Calculations on Hf3ZnN [Cmcm, no. 63] (element: Hf) with r²SCAN yield a mean screening shift of the Hf 4f7/2 core level of 0.12 eV.